DFT results

Formula & Case & Functional & Remark & Result \\
\hline
NbHCp2 adsorbed on Si-terminated NbSi2(10-12) & - & r2SCAN+rVV10//rev-vdW-DF2 & the same calculation in rev-vdW-DF2 missed its lab check & energy of formation from Nb(s), CH4(g) and H2(g) 10.25 eV \\
MoO2Cl2 adsorption complex on clean Ru(0001) & coverage 0.99 per nm², intact & r2SCAN+rVV10 & this method missed its lab check; partly dissociated, with a bond stretched by over 18%; at best metastable, as a reacted form is lower in r2SCAN+rVV10 & binding energy to the surface (negative if bound) -3.69 eV \\
an isolated pair of neutral Fe and Pt atoms & lowest electronic state found, head-on collision, by centre-of-mass energy & scalar-relativistic LDA & not checked against measurements; lacks spin-orbit coupling, which matters here & internuclear separation at closest approach for E = 1 eV 1.633 Å; internuclear separation at closest approach for E = 3 eV 1.583 Å; internuclear separation at closest approach for E = 10 eV 1.467 Å; internuclear separation at closest approach for E = 30 eV 1.293 Å; internuclear separation at closest approach for E = 100 eV 1.066 Å \\
an interstitial N2 molecule in amorphous In-Ga oxide (In:Ga = 1:1) & mean over sites beside voids, Fermi level at the conduction band minimum, against N2 gas & HSE06 (relaxed in HSE06) & a learned potential made the glass; not checked against measurements; without dispersion & formation energy in charge state 0 1.50 eV \\
1T-platinum ditelluride & r2SCAN structure & r2SCAN & without dispersion, so weakly bound layers or chains may lie too far apart & average Fermi velocity 6.14 ×10⁵ m/s \\
C-type yttrium sesquioxide & Sb_Y defect, charge -2, on the Y site with 6 O at 2.25 to 2.33 Å, atom: O with 1 Sb at 2.11 Å and 3 Y at 2.20 to 2.32 Å, 2.1 Å from the defect & HSE06 ΔSCF on r2SCAN geometries & such values missed their lab check & O 1s core-level shift relative to the perfect crystal -0.32 eV \\
isolated Mn⁰–Tl⁰ atom pair & lowest electronic state found, the interaction energy over the bare nuclei's repulsion & scalar-relativistic r2SCAN & not checked against measurements & screening function of the repulsive pair potential at 0.3 Å 0.114; screening function of the repulsive pair potential at 0.35 Å 0.0882; screening function of the repulsive pair potential at 0.4 Å 0.0686; screening function of the repulsive pair potential at 0.45 Å 0.0545; screening function of the repulsive pair potential at 0.5 Å 0.0439; screening function of the repulsive pair potential at 0.6 Å 0.0286 \\
low-density a-InGaZnO4 (ρ = 4.75 g/cm³) & O atom (bonded to 1 In, 1 Ga and 1 Zn at 1.88 to 2.25 Å), defect-free, quenched sample 3 & LAK on r2SCAN geometries & such values missed their lab check; a learned potential made the glass & NQCC C_Q for ¹⁷O 3.57 MHz \\